First-principles data

Formula & Functional & Bond dissociation enthalpy, ΔH_298 [kJ mol⁻¹] \\
\hline
gas-phase reaction SiH2 → SiH + H & CCSD(T)//PBE0-D3(BJ) & 318.8 \\